First-principles data

At the r2SCAN level, tetragonal TaNbCu₃Al₃ (space group P4mm) shows a formation energy from the elements of -0.1 eV atom⁻¹.

At the r2SCAN+D3(BJ)-ATM level, monoclinic ordered ZrS₁.₅Se₀.₅ (space group C2/m) shows a formation energy from the elements of -1.8 eV atom⁻¹.

At the AM05 level, cubic Cs₂KMoI₆ (space group Fm3̄m) shows a formation energy from the elements of -1.0 eV atom⁻¹.

According to PBEsol, monoclinic InBiO₄ (space group P2/c) has a formation energy from the elements of -1.2 eV atom⁻¹.

At the r2SCAN level, monoclinic Cd₂Si₂Bi₃Sb (space group C2) shows a formation energy from the elements of 0.2 eV atom⁻¹.

At the PET-OMat-S (machine-learned potential) level, CuAl2-type Ta₂Ni (space group I4/mcm) shows a formation energy from the elements of -0.2 eV atom⁻¹.

At the LAK level, ScGaAl (space group P4/nmm) (remark: doubtful: it includes the strain energy of another functional's geometry) shows a formation energy from the elements of -0.5 eV atom⁻¹.

According to SOGGA, chalcopyrite Ga2AsP (space group I-42d) has a formation energy from the elements of -0.3 eV atom⁻¹.

At the PBEsol level, Ag2InGaS4 (space group I-4) shows a formation energy from the elements of -0.5 eV atom⁻¹.

At the PET-MAD-S 1.6 (machine-learned potential) level, K2Pt3Te4 (space group Fmmm) shows a formation energy from the elements of -0.7 eV atom⁻¹.

At the r2SCAN level, cubic AgIBr₆ (space group Fm3̄m) shows a formation energy from the elements of -0.2 eV atom⁻¹.

At the HSE06 level, tetragonal BaRhGe₃ (space group I4mm) (remark: doubtful: it includes the strain energy of another functional's geometry) shows a formation energy from the elements of -0.6 eV atom⁻¹.

According to r2SCAN, trigonal Sc₃Ag₂Al (space group P3̄m1) has a formation energy from the elements of -0.4 eV atom⁻¹.

At the MS2 level, CaAlGaSe4 (space group Ama2) (remark: doubtful: it includes the strain energy of another functional's geometry) shows a formation energy from the elements of -1.2 eV atom⁻¹.

According to HSE06, Ta3AlC (space group Cmcm) has a formation energy from the elements of -0.6 eV atom⁻¹.

According to PBEsol+D3(BJ), trigonal ordered Mg₀.₁₂₅Zn₀.₈₇₅S (space group P3m1) (remark: doubtful: it includes the strain energy of another functional's geometry) has a formation energy from the elements of -0.9 eV atom⁻¹.

At the TM level, Os2O5 (space group C2/m) shows a formation energy from the elements of -0.8 eV atom⁻¹.

At the r2SCAN level, tetragonal BaMnSn (space group P4/nmm) shows a formation energy from the elements of -0.5 eV atom⁻¹.

According to AM05, tetragonal Ni₅InP (space group P4/mmm) has a formation energy from the elements of -0.4 eV atom⁻¹.

According to rVV10, HfSn3S3Se5 (space group P3m1) has a formation energy from the elements of -0.6 eV atom⁻¹.

According to SevenNet-0 (machine-learned potential), LaAu2ZnSi2 (space group P-3m1) has a formation energy from the elements of -0.5 eV atom⁻¹.

At the BEEF-vdW level, tetragonal MoPt₃Al₂ (space group P4/mmm) shows a formation energy from the elements of -0.7 eV atom⁻¹.

According to HSE06, BaZnAg3 (space group I4mm) has a formation energy from the elements of -0.2 eV atom⁻¹.

At the LDA level, hexagonal Ti₃RhAl₃Sn₂ (space group P6̄2m) shows a formation energy from the elements of -0.4 eV atom⁻¹.

At the r2SCAN level, rhombohedral TiNb₂Si₂C₅ (space group R3m) shows a formation energy from the elements of -0.1 eV atom⁻¹.

According to HSE06, tetragonal InRh₂Si (space group P4/mmm) (remark: doubtful: it includes the strain energy of another functional's geometry) has a formation energy from the elements of -0.8 eV atom⁻¹.

At the PBEsol level, orthorhombic NaAcPb₂Se₃S (space group Immm) shows a formation energy from the elements of -1.1 eV atom⁻¹.

According to rVV10, V2W2O11 (space group R-3m) has a formation energy from the elements of -2.2 eV atom⁻¹.

At the TM level, tetragonal TiRh₃In₂ (space group P4/mmm) (remark: doubtful: it includes the strain energy of another functional's geometry) shows a formation energy from the elements of -0.6 eV atom⁻¹.

At the r2SCAN+rVV10 level, monoclinic LiReCl₆ (space group C2/m) shows a formation energy from the elements of -1.2 eV atom⁻¹.

At the HSE06 level, rhombohedral In₃Ga₂As₄Bi (space group R3m) (remark: doubtful: it includes the strain energy of another functional's geometry) shows a formation energy from the elements of -0.3 eV atom⁻¹.

According to LDA, BaCu2Si (space group P63/mmc) has a formation energy from the elements of -0.3 eV atom⁻¹.